Simulation summary

hcp copper (0001) surface, 10.3 Å thick film by DFT (PBEsol) → surface energy 1.6 J/m2; vs experimental value: Cu (Fm-3m): mean surface energy = 1.75 J/m² (in ultra high vacuum or helium)
orthorhombic Cu₂SrO₃ (100) surface in #59, 6.0 Å thick film by SevenNet-0 (machine-learned potential) (remark: doubtful) → surface energy 0.8 J/m2
wurtzite MgTe in P63mc, (10-10) surface, 15.8 Å film by r2SCAN meta-GGA (remark: doubtful: it includes the strain energy of another functional's geometry) → surface energy 0.4 J/m2
tetragonal Ga₃As₂P (100) surface in #119, 4.0 Å thick film by r2SCAN meta-GGA → surface energy 0.6 J/m2